Crystal, Space group, Method, Average QTAIM charge of Cr [e], Average QTAIM charge of Mn [e], Average QTAIM charge of Ir [e]
Cr2MnIr9, P-1, r2SCAN, 1.01, 0.89, -0.32